We ran LDA (VWN) on ScSb in P213 (remark: doubtful: the gap is so narrow that the bands may be crossed or inverted) and found that its theoretical smallest direct gap is 0.318 eV.

When CdPbTeO₆ in #149 (lattice fixed to that of MnPbTeO₆) is calculated with HSE06 hybrid DFT, the theoretical band gap is 0.00 eV.

We ran SOGGA on MnCoZrSi2 in I-4m2 and found that its magnetic moment is 0.38 μB per atom.

When Pb₅HgS₃Te₃ in #156 is calculated with GGA-PBEsol, the median energy of the optical transitions is 1.920 eV.

We ran HISS on YMnFeGe₂ in #119 ((001)-plane biaxial strain: +1.5%) and found that its density of states within about 0.2 eV of the Fermi level is 0.322 states/eV per atom, its spin polarisation near the Fermi level is -22.84 % and its largest spin moment on one atom is 3.792 μB.

We ran rMS-RPBEl on TiRuAl5 in P4/mmm (-3% biaxial strain in the (001) plane) and found that its volume is 15.7 Å³ per atom.

When NiSi₂ (nickel disilicide) in #225 is calculated with rSCAN, the density of states within about 0.2 eV of the Fermi level is 0.274 states/eV per atom and the mean Fermi velocity is 6.691 10⁵ m/s.

We ran r2SCAN+D3(BJ) on HfZr₃S₃Se₅ in #8 (remark: doubtful) and found that its electron effective mass is 0.58 electron masses.

When AuIn₃P₂Te₂ in #115 is calculated with r2SCAN meta-GGA (remark: without LO-TO splitting), the highest zone-center phonon is 302 cm⁻¹.

When Sr₂AgBi in #123 (initialized in form 1 of P4/mmm) is calculated with PET-OMAD-S (machine-learned potential), the volume is 31.1 Å³ per atom.

We ran SevenNet-l3i5 (machine-learned potential) on Cd₂Sn₃O₈ in #12 and found that its lowest optical phonon at the zone centre (negative if imaginary) is 84.42 cm⁻¹.

When PbSnTe2 in P-1 (C2/m order) is calculated with N12 (remark: doubtful: it includes the strain energy of another functional's geometry), the energy relative to the Amm2 order is 0.635 meV/atom.